Calculated properties

Formula & System & Method & Remark & Result \\
\hline
α-cristobalite SiO2(101) with 4.9 single silanols per nm² & C atom (in C12H29HfN3; bonded to H, N and C) of the adsorbed product of the step O-Hf(NEt2)3* + H → O-Hf(NEt2)2(NEtCHMe)* + H2 (earlier: Hf(NEt2)4 binds at O-H and loses NEt2 as HNEt2), coverage 0.61 per nm² & r2SCAN ΔSCF on r2SCAN+rVV10 geometries & not checked against measurements; the product may have lower forms; about the mean of a spin-split line & core-level C 1s binding-energy shift (relative to C bonded to 2 H, N and C in gaseous Hf(NEt2)4, a mean over 8 such atoms) -0.76 eV; initial-state part of the C 1s shift (relative to C bonded to 2 H, N and C in gaseous Hf(NEt2)4, a mean over 8 such atoms) 0.50 eV; final-state (screening) part of the C 1s shift (relative to C bonded to 2 H, N and C in gaseous Hf(NEt2)4, a mean over 8 such atoms) -1.26 eV \\
SiO$_2$ layer on the 4H-SiC(11$\bar{2}$0) surface & C atom (bonded to 3 Si at 1.77 to 1.78 Å; 2.1 Å from the defect's centre; 5.5 Å into the 4H-SiC from the interface) at a Si vacancy (charge -3; spin moment 1 μB; 3.8 Å into the 4H-SiC from the interface) in a stack & r2SCAN ΔSCF on HSE06 geometries & atoms' shifts narrowly missed their lab check; one small model of the interface; the mean of any spin-split line & C 1s chemical shift relative to the same atom in the absence of the defect -3.08 eV \\
fluorinated monoclinic HfO$_2$(001) with 7.6 × 10¹⁴ bridging F atoms/cm² & C atom (in C5HF6O2; bonded to 3 F and C; C-F 1.33 to 1.34 Å, C-C 1.54 Å) of reacted hexafluoroacetylacetone (enol) (split into C5HF6O2 (on Hf) and H (on O)), θ = 0.95 nm⁻² & HSE06 ΔSCF on r2SCAN+rVV10 geometries & not checked against measurements; one of several forms of this termination; the surface is metastable, as it has a lower form; other products may be lower & ΔBE(C 1s) vs. Hhfac(g) (C bonded to 3 F and C, heavy neighbors at 1.32, 1.34, 1.35, 1.54 Å) -0.73 eV \\
hydroxylated α-Al2O3(0001), with 15.3 bridging OH per nm² & C atom (in C4H10AlO3; bonded to 2 H, C and Al; one of 2 alike) of the adsorbed product of the step O-AlEt2* + O3 → O-AlEt(CH2CH2-OOOH)* (earlier: AlEt3 monomer binds at O-H and loses Et as C2H6), coverage 0.73 per nm² & HSE06 ΔSCF on r2SCAN+rVV10 geometries & not checked against measurements; the product may have lower forms & C 1s BE shift from C bound to 2 H, C and Al in gas-phase TEAl -2.02 eV \\